We ran harmonic transition-state theory on RPBE//rev-vdW-DF2 on H abstraction, Mo((CH3)3CN)2(N(CH3)2)2(ads) → Mo((CH3)3CN)2(CH3NCH2)(N(CH3)2)(ads) + H(ads), on Mo(110) with 14.3 Al atoms/nm² preadsorbed (1.75 nm² of surface per periodic cell) (remark: may be too fast, as any rise to the separated fragments isn't counted; the reactant is unbound in this method, so this means little) and found that its log₁₀ of the forward rate constant kf (s⁻¹) at 200 °C is 2.0, its log₁₀ of the forward rate constant kf (s⁻¹) at 300 °C is 4.0 and its log₁₀ of the forward rate constant kf (s⁻¹) at 400 °C is 5.4. When the reaction BH2N(C(CH3)(NCH3))(CH3)* → Me-amd* + BH2* on Rh(111) (Me-amd: N,N'-dimethylacetamidinate) is calculated with harmonic transition-state theory on optB88-vdW//rev-vdW-DF2 (remark: the same calculation in rev-vdW-DF2 missed its lab check on barriers; a lower, chelated state may have been missed), the log₁₀ of the forward rate constant kf (s⁻¹) at 200 °C is 5.8, the log₁₀ of the forward rate constant kf (s⁻¹) at 300 °C is 7.2 and the log₁₀ of the forward rate constant kf (s⁻¹) at 400 °C is 8.1. When the dissociation of adsorbed Si2H6 into adsorbed SiH3SiH2 and H on the I-covered, Si-terminated Mo3Si(110) surface (5.9 I nm⁻²) (1.35 nm² of surface per periodic cell) is calculated with harmonic transition-state theory on RPBE//rev-vdW-DF2 (remark: it may split as it lands; getting through the layer probably has a higher barrier; the reactant is unbound in this method, so this means little), the log₁₀ of the forward rate constant kf (s⁻¹) at 200 °C is -1.1, the log₁₀ of the forward rate constant kf (s⁻¹) at 300 °C is 0.9 and the log₁₀ of the forward rate constant kf (s⁻¹) at 400 °C is 2.3. When CH3OH* → CH3* + OH* on CO/Ir(211) (CO precoverage = 9.1 nm⁻²) (1.09 nm² of surface per periodic cell) is calculated with harmonic transition-state theory on r2SCAN+rVV10//rev-vdW-DF2 (remark: the same calculation in rev-vdW-DF2 missed its lab check on clean surfaces' barriers; only an estimate, as no saddle converged), the log₁₀ of the forward rate constant kf (s⁻¹) at 200 °C is -5.8, the log₁₀ of the forward rate constant kf (s⁻¹) at 300 °C is -2.7, the log₁₀ of the forward rate constant kf (s⁻¹) at 400 °C is -0.5, the log10(k_rev/s⁻¹) at 300 °C, per site at unit coverages is 1.0 and the log₁₀ of the reaction probability per gas-surface collision at 300 °C, without blocking by the layer is -12.2.